Computed values

bare β-Si3N4(0001), intact adsorbed HBr, coverage 0.67 per nm² | r2SCAN on r2SCAN+rVV10 geometries (remark: the surface is metastable, as it has a lower form; at best metastable, as a reacted form is lower) | adsorption-induced vacuum level shift ΔE$_{vac}$ (relative to the surface without adsorbate): -0.58 eV
hydroxylated monoclinic HfO$_2$(-111) slab carrying 2.3 terminal OH groups, 2.3 bridging OH groups and 2.3 H$_2$O molecules per square nanometer of surface, reacted HCOOH (split into CHO2 (on Hf) and H (on O)), θ = 0.76 nm⁻² | r2SCAN on r2SCAN+rVV10 geometries (remark: other products may be lower) | adsorption-induced vacuum level shift ΔE$_{vac}$ (relative to the surface without adsorbate): -0.01 eV
α-cristobalite SiO2(101) with 4.9 single silanols per nm², adsorbed product of the step O-SiH(NMe2)2* → O-SiH(NMeCH2)* + HNMe2 (earlier: SiH(NMe2)3 binds at O-H and loses NMe2 as HNMe2), coverage 0.61 per nm² | r2SCAN on r2SCAN+rVV10 geometries (remark: the product may have lower forms) | adsorption-induced vacuum level shift ΔE$_{vac}$ (relative to the surface without adsorbate): -0.42 eV
amorphous Al$_2$O$_3$ bearing 7.2 OH groups per square nanometer, reacted SiH2 (turned into H3OSi (with OH from the slab, on Al)), θ = 0.90 nm⁻² | r2SCAN on r2SCAN+rVV10 geometries (remark: one small patch, and a learned potential made the glass; the surface is metastable, as it has a lower form; other products may be lower) | adsorption-induced vacuum level shift ΔE$_{vac}$ (relative to the surface without adsorbate): -0.17 eV
Si(100)-p(2×2) (clean, buckled dimers), intact adsorbed acetic acid, θ = 0.85 nm⁻² | r2SCAN on r2SCAN+rVV10 geometries | adsorption-induced vacuum level shift ΔE$_{vac}$ (relative to the surface without adsorbate): 0.03 eV
amorphous InGaZnO$_4$ bearing 6.9 OH groups per square nanometer, intact adsorbed SiF4, θ = 0.86 nm⁻² | r2SCAN on r2SCAN+rVV10 geometries (remark: one small patch, and a learned potential made the glass; the surface is metastable, as it has a lower form; a bond of the surface opens) | adsorption-induced vacuum level shift ΔE$_{vac}$ (relative to the surface without adsorbate): 0.68 eV